DFT results

CaAs [P-62m, no. 189] by r2SCAN+SOC (remark: The undoped crystal's own electrons and holes change the coefficient by 10 μV/K or more up to 10¹⁹ per cm³ at 300 K, up to 10²⁰ at 600 K and up to 10²⁰ at 900 K, and the second set's often at heavier doping and lower temperature too. Those values, of which some even have their sign reversed, hang on the gap, and on giving electrons and holes the same relaxation time. r2SCAN can close a real gap. HSE06 gives these bands a gap of 0.27 eV) => undoped electrical conductivity over relaxation time along the a axis at 300 K 0.50 ×10¹⁸ per Ω m s, undoped electrical conductivity over relaxation time along the a axis at 600 K 1.4 ×10¹⁸ per Ω m s, undoped electrical conductivity over relaxation time along the a axis at 900 K 2.7 ×10¹⁸ per Ω m s, σ$_{c}$/τ (undoped, 300 K) 4.1 ×10¹⁸ per Ω m s, σ$_{c}$/τ (undoped, 600 K) 13 ×10¹⁸ per Ω m s, σ$_{c}$/τ (undoped, 900 K) 26 ×10¹⁸ per Ω m s
BaGaTaO5 [C2/c], holes by HSE06+SOC => thermoelectric power (TEP) at 900 K with doping of 1e+18 per cubic centimetre 827 uV/K, thermoelectric power (TEP) at 900 K with doping of 1e+19 per cubic centimetre 629 uV/K, thermoelectric power (TEP) at 900 K with doping of 1e+20 per cubic centimetre 431 uV/K, thermoelectric power (TEP) at 900 K with doping of 1e+21 per cubic centimetre 236 uV/K